Crystal; Space group; System; Theory; Remark; Result
Si₂H₆* dissociation to SiH₃SiH₂* + H* on F/Mo(110) with 7.1 F atoms/nm²; -; slab area 1.12 × 10⁻¹⁴ cm² per cell; harmonic transition-state theory on rev-vdW-DF2; "this method missed its lab check on clean surfaces' barriers; the layer rearranges into a higher form than its reference, and a lower one may exist; an adsorbate has partly split"; base-10 logarithm of the per-site reverse rate constant in s⁻¹ at 300 °C and unit coverages 11.3
Al₃Ti; I4/mmm; free-standing wire, 1.02 nm across and running along [100],, D0₂₂ phase, 20 atoms per 1D unit cell, Al₁₅Ti₅; RPBE on rescaled r2SCAN geometries; functionals differ widely on its moments; g(E_F), electronic density of states per atom at the Fermi level 0.589 states/(eV atom)
amorphous mixed oxide of indium, gallium and zinc in the atomic proportions 1:4:1; -; "In atom (bonded to 5 O; 3.57 Å from the defect) at interstitial H (charge -1; as H on metal; nearest metals In at 1.8 Å, In at 3.0 Å, Ga at 3.1 Å, Ga at 3.2 Å and Ga at 3.2 Å)"; LAK on r2SCAN geometries; "such values missed their lab check, which had only other elements; a learned potential made the glass; usually not the lowest form at this charge; includes a lasting rearrangement of the glass"; C_Q(¹¹⁵In) 230 MHz
V₂AlC; P6₃/mmc; MAX phase, relaxed shear along [21̄1̄0] on (0001); r2SCAN meta-GGA; this method missed its lab check; "ideal shear strength (ISS) taken as the first peak in true stress 16.0 GPa; theoretical shear strength normalised by the shear modulus 0.100"
sinoite (Si₂N₂O); -; nearest-neighbor C_N–C_N pair, charge -1, spin 1/2, about C1 symmetry, nucleus: Si with 1 O at 1.63 Å, 2 N at 1.73 to 1.74 Å and 1 C at 1.78 Å, 1.78 Å from the atom with the most spin; r2SCAN on HSE06 geometries; -; integrated spin magnetization in the atom's Voronoi volume 0.016 electrons
decomposition of adsorbed Al(C₂H₅)₃Cl to adsorbed Al(C₂H₅)₂Cl and adsorbed C₂H₅ on Al/Ru-terminated RuAl(110); -; -; harmonic transition-state theory on r2SCAN+rVV10//rev-vdW-DF2; "the same calculation in rev-vdW-DF2 missed its lab check on barriers; a bond is so stretched that an adsorbate may be little more than its pieces; the slab's lower magnetic state isn't used"; "log10 k_fwd (s⁻¹) at 200 °C 6.7; log10 k_fwd (s⁻¹) at 300 °C 7.8; log10 k_fwd (s⁻¹) at 400 °C 8.5"
monoclinic ZrO₂; P2₁/c; nearest-neighbor Fᵢ–Nb_Zr pair, charge -2, spin 1, about C1 symmetry, nucleus: Zr with 7 O at 2.03 to 2.30 Å, 3.39 Å from the atom with the most spin; PBEsol on HSE06 geometries; "hardly checked against measurements for such a metal; the isotropic part is numerically unsure by about 3 MHz; the isotropic part lacks core polarization"; isotropic hyperfine parameter a for zirconium-91 -3.66 MHz
Sn in place of one Si atom in the top plane of the Si/Ti-terminated Ti5Si3(0001) surface; -; -; BEEF-vdW on rescaled rev-vdW-DF2 geometries; the same calculation in rev-vdW-DF2 missed its lab check on pure metals; "Sn-for-Si substitution energy vs. α-Sn(s) and Si(s) 0.34 eV; ΔE_seg (this site minus the equivalent site at 5.1 Å depth) -1.35 eV"
antipolar o-phase (Pbca) of HfO₂ in which C replaces 3.12% of the host anions and charge-balancing vacancies take up 3.12% of the O sublattice; -; fully relaxed Hf₃₂C₂O₆₀ supercell; HSE06 on r2SCAN+rVV10 geometries; not checked against measurements; calculated energy gap (counting any defect levels) 3.41 eV
AuAl₂; Fm3̄m; O at a vacancy of Au near Au on Al's site; r2SCAN meta-GGA; not checked against measurements; formation energy relative to that of interstitial O next to a vacancy of Al -1.08 eV
bare GaN(10-10); -; ordered monolayer of the amine C8H19N (R-NH2 → RNH2*, R = octyl), 3.04 molecules per nm², 1 per cell; rev-vdW-DF2; "this kind of calculation missed its lab check; such tilts were far too large; protons moved, so the layer isn't quite the equation's product"; chain tilt with respect to the substrate normal 59 deg
β-Si3N4; P63/m; Hf on Si's site next to a vacancy of N, charge 0, spin 1/2, on the N site with 3 Si at a mean 1.73 Å, about Cs symmetry, nucleus: N with 3 Si at 1.72 to 1.75 Å, 3.52 Å from the atom with the most spin, mean of 2 alike; r2SCAN on HSE06 geometries; in a test radical the isotropic part was over 25% off the all-electron value; "isotropic hyperfine parameter A_iso of ¹⁴N 13.1 MHz; axial part b of the ¹⁴N hyperfine interaction (A∥ = a_iso + 2b) 2.26 MHz"